DFT results

Formula	Symmetry	Functional	Result
ReAlGe	I4mm	r2SCAN + spin-orbit coupling	valence spin splitting 19 meV; valence spin splitting coefficient α 0.89 eV Å; conduction spin splitting 190 meV
GaPoBr	Pnnm, No. 58	r2SCAN + spin-orbit coupling	valence spin splitting 0.00 meV; valence spin splitting coefficient α 0.00 eV Å; conduction spin splitting 0.00 meV; conduction spin splitting coefficient α 0.00 eV Å
cotunnite-type SnCl2	-	r2SCAN + spin-orbit coupling	valence spin splitting 0.00 meV; valence spin splitting coefficient α 0.00 eV Å; conduction spin splitting 0.00 meV; conduction spin splitting coefficient α 0.00 eV Å
IrPS	P21/c	r2SCAN + spin-orbit coupling	valence spin splitting 0.00 meV; valence spin splitting coefficient α 0.00 eV Å; conduction spin splitting 0.00 meV; conduction spin splitting coefficient α 0.00 eV Å
K3SnSe3	P21/c, No. 14	r2SCAN + spin-orbit coupling	valence spin splitting 0.00 meV; valence spin splitting coefficient α 0.00 eV Å; conduction spin splitting 0.00 meV; conduction spin splitting coefficient α 0.00 eV Å
LiThNS	P4/nmm, No. 129	r2SCAN + spin-orbit coupling	valence spin splitting 0.00 meV; valence spin splitting coefficient α 0.00 eV Å; conduction spin splitting 0.00 meV; conduction spin splitting coefficient α 0.00 eV Å
Rb2PbZn2Se4	C2/m, No. 12	r2SCAN + spin-orbit coupling	valence spin splitting 0.00 meV; valence spin splitting coefficient α 0.00 eV Å; conduction spin splitting 0.00 meV; conduction spin splitting coefficient α 0.00 eV Å
C24H20AlCl4P	I-4	r2SCAN + spin-orbit coupling	valence spin splitting 3 meV; conduction spin splitting 0.00 meV
K(HF)(H2PO4)	P21/c, No. 14	r2SCAN + spin-orbit coupling	valence spin splitting 0.00 meV; valence spin splitting coefficient α 0.00 eV Å; conduction spin splitting 0.00 meV; conduction spin splitting coefficient α 0.00 eV Å
LiAgCl2	I-42d, No. 122	r2SCAN + spin-orbit coupling	valence spin splitting 12 meV; valence spin splitting coefficient α 0.09 eV Å; conduction spin splitting 0.00 meV
RbBeInF6	P21/m, No. 11	r2SCAN + spin-orbit coupling	valence spin splitting 0.00 meV; valence spin splitting coefficient α 0.00 eV Å; conduction spin splitting 0.00 meV; conduction spin splitting coefficient α 0.00 eV Å
Li3Tl2RhO6	C2/m, No. 12	r2SCAN + spin-orbit coupling	valence spin splitting 0.00 meV; valence spin splitting coefficient α 0.00 eV Å; conduction spin splitting 0.00 meV; conduction spin splitting coefficient α 0.00 eV Å
calcite-type AlBO3	R-3c, No. 167	r2SCAN + spin-orbit coupling	valence spin splitting 0.00 meV; valence spin splitting coefficient α 0.00 eV Å; conduction spin splitting 0.00 meV; conduction spin splitting coefficient α 0.00 eV Å
Sc(SO4)Cl	P4/nmm, No. 129	r2SCAN + spin-orbit coupling	valence spin splitting 0.00 meV; valence spin splitting coefficient α 0.00 eV Å; conduction spin splitting 0.00 meV; conduction spin splitting coefficient α 0.00 eV Å
Bi2SiO5	Pnma, No. 62	r2SCAN + spin-orbit coupling	valence spin splitting 0.00 meV; valence spin splitting coefficient α 0.00 eV Å; conduction spin splitting 0.00 meV; conduction spin splitting coefficient α 0.00 eV Å
paraelectric SbSI	Pnma	r2SCAN + spin-orbit coupling	valence spin splitting 0.00 meV; valence spin splitting coefficient α 0.00 eV Å; conduction spin splitting 0.00 meV; conduction spin splitting coefficient α 0.00 eV Å
C20H13IO2S	P-1, No. 2	r2SCAN + spin-orbit coupling	valence spin splitting 0.00 meV; valence spin splitting coefficient α 0.00 eV Å; conduction spin splitting 0.00 meV; conduction spin splitting coefficient α 0.00 eV Å
CuIn4AlSe8	P-42m, No. 111	r2SCAN + spin-orbit coupling	valence spin splitting 0.00 meV; conduction spin splitting 0.00 meV; conduction spin splitting coefficient α 0.10 eV Å
C12H12Cl2N2Pt	C2/c, No. 15	r2SCAN + spin-orbit coupling	valence spin splitting 0.00 meV; valence spin splitting coefficient α 0.00 eV Å; conduction spin splitting 0.00 meV; conduction spin splitting coefficient α 0.00 eV Å
C7H12AgBrN2O7S	P-1, No. 2	r2SCAN + spin-orbit coupling	valence spin splitting 0.00 meV; valence spin splitting coefficient α 0.00 eV Å; conduction spin splitting 0.00 meV; conduction spin splitting coefficient α 0.00 eV Å
Sr6Au(CN2)2N3	P21212, No. 18	r2SCAN + spin-orbit coupling	valence spin splitting 6 meV; conduction spin splitting 0.00 meV; conduction spin splitting coefficient α 0.05 eV Å
Ra3P2S8	P-3m1	r2SCAN + spin-orbit coupling	valence spin splitting 0.00 meV; valence spin splitting coefficient α 0.00 eV Å; conduction spin splitting 0.00 meV; conduction spin splitting coefficient α 0.00 eV Å
LiCaUN3	P21/m, No. 11	r2SCAN + spin-orbit coupling	valence spin splitting 0.00 meV; valence spin splitting coefficient α 0.00 eV Å; conduction spin splitting 0.00 meV; conduction spin splitting coefficient α 0.00 eV Å
anti-K2NiF4-type K4OBr2	-	r2SCAN + spin-orbit coupling	valence spin splitting 0.00 meV; valence spin splitting coefficient α 0.00 eV Å; conduction spin splitting 0.00 meV; conduction spin splitting coefficient α 0.00 eV Å
Ge5F12	P21/c	r2SCAN + spin-orbit coupling	valence spin splitting 0.00 meV; valence spin splitting coefficient α 0.00 eV Å; conduction spin splitting 0.00 meV; conduction spin splitting coefficient α 0.00 eV Å
RbInGa2Br8	P-3, No. 147	r2SCAN + spin-orbit coupling	valence spin splitting 0.00 meV; valence spin splitting coefficient α 0.00 eV Å; conduction spin splitting 0.00 meV; conduction spin splitting coefficient α 0.00 eV Å
C13H20BNO2	P-1	r2SCAN + spin-orbit coupling	valence spin splitting 0.00 meV; valence spin splitting coefficient α 0.00 eV Å; conduction spin splitting 0.00 meV; conduction spin splitting coefficient α 0.00 eV Å
C8H8Cl2O6	P21/c, No. 14	r2SCAN + spin-orbit coupling	valence spin splitting 0.00 meV; valence spin splitting coefficient α 0.00 eV Å; conduction spin splitting 0.00 meV; conduction spin splitting coefficient α 0.00 eV Å
C13H20O4	C2	r2SCAN + spin-orbit coupling	valence spin splitting 0.00 meV; conduction spin splitting 0.00 meV
BiCuPtSe3	P212121, No. 19	r2SCAN + spin-orbit coupling	valence spin splitting 6 meV; valence spin splitting coefficient α 0.20 eV Å; conduction spin splitting 260 meV; conduction spin splitting coefficient α 1.7 eV Å
Cs2Cd2Po2S	C2/m, No. 12	r2SCAN + spin-orbit coupling	valence spin splitting 0.00 meV; valence spin splitting coefficient α 0.00 eV Å; conduction spin splitting 0.00 meV; conduction spin splitting coefficient α 0.00 eV Å
Tl3YSc2Se6	C2/m, No. 12	r2SCAN + spin-orbit coupling	valence spin splitting 0.00 meV; valence spin splitting coefficient α 0.00 eV Å; conduction spin splitting 0.00 meV; conduction spin splitting coefficient α 0.00 eV Å